monoclinic C4H6S (space group C2/c, no. 15)
functional: rVV10
calculated E_gap: 1.78 eV

tetragonal HfTa2Fe3 (space group P4/mmm, no. 123), in the NbTa2Fe3 lattice
functional: LDA
near-Fermi-level density of states (DOS, window half-width ≈ 0.2 eV): 0.828 states/eV per atom
spin polarization around the Fermi energy: 63.54 %
largest atomic spin magnetic moment: 0.841 Bohr magnetons

monoclinic SrAu2ZnSn (space group C2, no. 5)
functional: r2SCAN
calculated E_gap: 0.00 eV

monoclinic Ba2AgAl2O6 (space group C2/m, no. 12)
functional: LAK
near-Fermi-level density of states (DOS, window half-width ≈ 0.4 eV): 0.190 states/eV per atom

Zr4RuCo (space group I422)
functional: PET-OMat-S (machine-learned potential)
mean atomic volume: 19.4 Å3/atom

Cd2TeSO8 (space group P-4m2), on the lattice of Mg2TeSO8
functional: HSE06+BSE
lowest direct exciton binding energy: 2.631 eV
optical gap (lowest bright exciton): 3.557 eV
refractive index at λ = 589 nm from the Bethe–Salpeter equation: 1.561

orthorhombic TiTaCo4Ni2 (space group Pmm2, no. 25)
functional: r2SCAN
remark: doubtful
calculated E_gap: 0.00 eV

tetragonal Gd3HfO (space group P-4m2, no. 115)
functional: MACE-MPA-0 (machine-learned potential)
formation energy from the elements: -1.09 eV atom⁻¹